Computed values

Crystal & Symmetry & Functional & Remark & Cu2ZnSnSe4–Cu2ZnGeSe4 mixing energy (I-4 endmembers as reference) [meV/atom] \\
\hline
monoclinic Cu4Zn2SnGeSe8 & C2, #5 & HSEsol & doubtful: it includes the strain energy of another functional's geometry & 3.897 \\